Calculated properties

## MgCuAgTiS4 in I-4, #82
DFT (r2SCAN) results
density: 3.671 g/cm³
mean distance to the nearest neighbour: 2.340 Å
lattice constant a: 5.581 Å
lattice constant c: 10.80 Å
mean distance from Ag to its 4 nearest neighbours: 2.539 Å
mean distance from Cu to its 4 nearest neighbours: 2.306 Å

## Y3ScIn4N8 in Cm, #8, Ti dopant on an In site (Ti_In) (site 3 of 4), 1 in 8
hybrid DFT (HSE06) results
calculated widest gap near the Fermi level: 1.865 eV
calculated gap between filled and empty levels: 0.000 eV